orthorhombic Fe$_{6}$GaB$_{2}$ (space group Immm) by DFT-r2SCAN → formation energy -0.13 eV per atom
triclinic C$_{13}$H$_{13}$O$_{5}$PW (space group P-1) by r2SCAN+rVV10 → formation energy -0.29 eV per atom
orthorhombic LiPbBrF$_{2}$ (space group Cmcm) by DFT-r2SCAN → formation energy -2.33 eV per atom
tetragonal calcium monocarbide (CaC) (space group P4/mmm) by DFT-r2SCAN → formation energy -0.10 eV per atom
trigonal BaYb$_{2}$I$_{6}$ (space group P-31m) by r2SCAN+rVV10 → formation energy -1.80 eV per atom
KSmIn2I6 (space group R3) by r2SCAN+rVV10 → formation energy -1.15 eV per atom
monoclinic Ca$_{5}$MgCl$_{12}$ (space group C2/m) by r2SCAN+rVV10 → formation energy -2.68 eV per atom
LiBa2AlO4 (space group P21/m) by DFT-r2SCAN → formation energy -2.91 eV per atom